Calculated properties

* P21/m HfSe3(001) on P-4m2 Ga2AsP(001) [zincblende (100)]: r2SCAN+rVV10 with HSE06 band edges valence band step from Ga$_2$AsP to HfSe$_3$ -0.40 eV, conduction band step from Ga$_2$AsP to HfSe$_3$ -1.33 eV
* amorphous SiO$_2$ on a Si(111) substrate, slab 2 of 3: r2SCAN+rVV10 (remark: not checked against measurements) normal component of the film's electronic dielectric tensor 2.36